DFT results

gas-phase conversion of AlH(CH3)2 to Al(CH3S)(CH3)2 via protonolysis by CH3SH with release of H2 / ωB97M-V//ωB97X-D3(BJ) / Eckart tunneling coefficient of the highest-lying transition state at 100 °C 1 / Eckart tunneling coefficient of the highest-lying transition state at 200 °C 1 / Eckart tunneling coefficient of the highest-lying transition state at 300 °C 1 / Eckart tunneling coefficient of the highest-lying transition state at 400 °C 1
gas-phase conversion of SnCl4 to Sn(OOH)Cl3 via protonolysis by H2O2 with release of HCl / ωB97M-V//ωB97X-D3(BJ) / Eckart tunneling coefficient of the highest-lying transition state at 100 °C 1.2 / Eckart tunneling coefficient of the highest-lying transition state at 200 °C 1.1 / Eckart tunneling coefficient of the highest-lying transition state at 300 °C 1.1 / Eckart tunneling coefficient of the highest-lying transition state at 400 °C 1.1
formation of Nb(CH3)3Cl and CH3Cl from Nb(CH3)3Cl2 and CH3 via gas-phase abstraction / ωB97M-V//ωB97X-D3(BJ) / Eckart tunneling coefficient of the highest-lying transition state at 100 °C 1.4 / Eckart tunneling coefficient of the highest-lying transition state at 200 °C 1.2 / Eckart tunneling coefficient of the highest-lying transition state at 300 °C 1.1 / Eckart tunneling coefficient of the highest-lying transition state at 400 °C 1.1
the gas-phase reaction MoCp2 + Si(NH2)(OSiH3)3 → MoH(NHSi(OSiH3)3)Cp2, second reactant: a molecular model of an amino group on oxide; surface modeled: silicon oxynitride / ωB97M-V//ωB97X-D3(BJ) / Eckart transmission coefficient at 100 °C for the highest-energy transition state of the singlet path 3.5 / Eckart transmission coefficient at 200 °C for the highest-energy transition state of the singlet path 2.1 / Eckart transmission coefficient at 300 °C for the highest-energy transition state of the singlet path 1.6 / Eckart transmission coefficient at 400 °C for the highest-energy transition state of the singlet path 1.4
gas-phase ligand exchange Ti(N(CH3)2)3Cp + Si2H6 → TiH(N(CH3)2)2Cp + CH3N(CH3)SiH2SiH3 / ωB97M-V//ωB97X-D3(BJ) / Eckart tunneling coefficient of the highest-lying transition state at 100 °C 1 / Eckart tunneling coefficient of the highest-lying transition state at 200 °C 1 / Eckart tunneling coefficient of the highest-lying transition state at 300 °C 1 / Eckart tunneling coefficient of the highest-lying transition state at 400 °C 1
gas-phase abstraction Hf(N(CH3)2)3Cp + H → Hf(CH3NCH2)(N(CH3)2)2Cp + H2 / ωB97M-V//ωB97X-D3(BJ) / Eckart tunneling coefficient of the highest-lying transition state at 100 °C 1.5 / Eckart tunneling coefficient of the highest-lying transition state at 200 °C 1.3 / Eckart tunneling coefficient of the highest-lying transition state at 300 °C 1.2 / Eckart tunneling coefficient of the highest-lying transition state at 400 °C 1.1
gas-phase insertion MoH2(EtCp)2 + SiF2 → MoH(SiHF2)(EtCp)2 / ωB97M-V//ωB97X-D3(BJ) / Eckart tunneling coefficient of the highest-lying transition state at 100 °C 1.2 / Eckart tunneling coefficient of the highest-lying transition state at 200 °C 1.1 / Eckart tunneling coefficient of the highest-lying transition state at 300 °C 1.1 / Eckart tunneling coefficient of the highest-lying transition state at 400 °C 1
formation of RuH(PF3)4 and CH4 from RuH2(PF3)4 and CH3 via gas-phase abstraction / ωB97M-V//ωB97X-D3(BJ) / Eckart tunneling coefficient of the highest-lying transition state at 100 °C 1 / Eckart tunneling coefficient of the highest-lying transition state at 200 °C 1 / Eckart tunneling coefficient of the highest-lying transition state at 300 °C 1 / Eckart tunneling coefficient of the highest-lying transition state at 400 °C 1
the gas-phase protolysis Pt(MeCp)(CH3)2F + HF → Pt(MeCp)(CH3)F2 + CH4 / ωB97M-V//ωB97X-D3(BJ) / Eckart tunneling coefficient of the highest-lying transition state at 100 °C 1.3 / Eckart tunneling coefficient of the highest-lying transition state at 200 °C 1.2 / Eckart tunneling coefficient of the highest-lying transition state at 300 °C 1.1 / Eckart tunneling coefficient of the highest-lying transition state at 400 °C 1.1
gas-phase ligand exchange Ni(CH2CHCH2)Cp + Al(C2H5)3 → Ni(C2H5)Cp + Al(CH2CHCH2)(C2H5)2 / ωB97M-V//ωB97X-D3(BJ) (remark: spin-contaminated) / Eckart tunneling coefficient of the highest-lying transition state at 100 °C 1 / Eckart tunneling coefficient of the highest-lying transition state at 200 °C 1 / Eckart tunneling coefficient of the highest-lying transition state at 300 °C 1 / Eckart tunneling coefficient of the highest-lying transition state at 400 °C 1
gas-phase ligand exchange Pt(MeCp)(CH3)3 + Al(C2H5)3 → Pt(C2H5)(MeCp)(CH3)2 + Al(C2H5)2(CH3) / ωB97M-V//ωB97X-D3(BJ) / Eckart tunneling coefficient of the highest-lying transition state at 100 °C 1 / Eckart tunneling coefficient of the highest-lying transition state at 200 °C 1 / Eckart tunneling coefficient of the highest-lying transition state at 300 °C 1 / Eckart tunneling coefficient of the highest-lying transition state at 400 °C 1
homogeneous gas reaction in which MoCl4 and Al(C2H5)3 swap ligands to yield Mo(C2H5)Cl3 and Al(C2H5)2Cl / ωB97M-V//ωB97X-D3(BJ) (ωB97X-V for some structures) / Eckart tunneling coefficient of the highest-lying transition state at 100 °C 1 / Eckart tunneling coefficient of the highest-lying transition state at 200 °C 1 / Eckart tunneling coefficient of the highest-lying transition state at 300 °C 1 / Eckart tunneling coefficient of the highest-lying transition state at 400 °C 1